{"compound": "reaction Ru(cymene)(chd)* → Ru(cyclo[C(C(CH3)2)CHCHC(CH3)CHCH])(chd)* + H* on Ru(0001) precovered with 5.0 O per nm²", "system": "1.59 nm² cell, chd: 1,3-cyclohexadiene, cymene: p-cymene", "method": "rev-vdW-DF2", "remark": "this method missed its lab check on clean surfaces' barriers", "reaction barrier measured from the adsorbed reactant [eV]": 0.49, "ΔΔE_TS (covered − clean, each vs. gas phase) [eV]": 0.59}
{"compound": "a Ge vacancy near the interface of HfO2 on Ge(001)", "system": "7.5 Å into the Ge from interface 1, the upper (001) face of Ge against HfO2, at a site bonded to 4 Ge", "method": "DFT-HSE06", "remark": "one site in one model; not converged with the cell's size; this method missed its lab check", "thermodynamic charge-state transition energy (-1/-2) from the top of the germanium valence band [eV]": 0.23, "(-1/-2) charge transition level below the CBM of Ge [eV]": 0.44, "ε(-1/-2) − E_VBM, a-HfO2 [eV]": 2.02, "separation between the amorphous HfO2 conduction-band edge and the -1/-2 trap level, EC − Et [eV]": 3.53}
{"compound": "Si-terminated tetragonal WSi2(112) with 8.0 Cl per nm² preadsorbed plus a further adsorbed Cl atom", "system": "1.24 nm² cell", "method": "optB88-vdW//rev-vdW-DF2", "remark": "the same calculation in rev-vdW-DF2 missed its lab check on clean surfaces; the surface itself rearranges; the layer rearranges into a lower form than its reference; the layer has a lower arrangement that the search missed; may include a further rebuilding of the surface", "adsorption energy (negative values indicate binding) [eV]": -2.96}
{"compound": "InGaZnO4 (amorphous)", "system": "reaction Ga-O + CH3OH → Ga-OCH3 + H-O of one molecule with one Ga-O bond, at one 1.84 Å bond picked for a low product, with the attacked Ga bonded to 4 O, and the leaving O to 2 Ga and 1 Zn at angles of 111° and 123° to the bond, with the molecule beside it, before it reacts", "method": "r2SCAN+rVV10", "remark": "a learned potential made the glass; other bonds change too", "internuclear distance r between the attacked gallium and the leaving oxygen [angstrom]": 1.85, "interatomic distance from the attacked Ga center to the O of the reacting molecule [angstrom]": 4.31, "separation of the migrating hydrogen from the molecule-derived oxygen [angstrom]": 1.01, "r(leaving O···transferred H) [angstrom]": 4.67}